Q: What does GGA-PBEsol give for AlInGa2As3Sb (Amm2) (+1.5% biaxial strain in the (001) plane)?
A: The strain energy per atom is 3.149 meV atom⁻¹ and the mean in-plane normal stress in the tension-positive convention is 1.292 GPa.

Task: estimate the TASK result for B3N2As (R32).
Answer: electron effective mass 0.82 m₀

Task: estimate the DD-RSH-CAM result for tetragonal ordered Si0.5Ge0.5O2 (I-4) (1/1 SL).
Answer: calculated bandgap energy 9.9 eV

Q: What does DFT-LDA give for trigonal HfZrTiSe6 (P312)?
A: The atomic volume is 22 Å³ per atom.

Task: estimate the GGA-PBEsol result for Ge6SiC (P3m1) (+0.75% biaxial strain in the (0001) plane) (remark: without LO-TO splitting).
Answer: highest-frequency Γ mode without LO–TO splitting 628 cm⁻¹

Q: What does r2SCAN+SOC give for Cu2Ge4Sb5As (Cm)?
A: The ΔHf is 0.1 eV per atom.

Q: What does r2SCAN meta-GGA give for orthorhombic Y2Ni2Sn (Immm)?
A: The ρ(300 K) is 39 μΩ·cm.

Q: What does HSE06 hybrid DFT give for rhombohedral SrY2Al9 (R-3m) (remark: doubtful: it includes the strain energy of another functional's geometry)?
A: The ΔHf is -0.4 eV per atom.